Task: estimate the LDA result for Li_Zn (next to 6 Ge, 4 Ti and 2 Zn) in monoclinic Zn3Ti2Ge3 (space group #12) (1 in every 9 substituted) (remark: doubtful: it includes the strain energy of another functional's geometry).
Answer: substitution energy -0.10 eV

Q: What does PBEsol give for the (11-20) surface of PtCoO2 (space group R-3m) (4.2 Å film)?
A: The work function is 4.70 eV.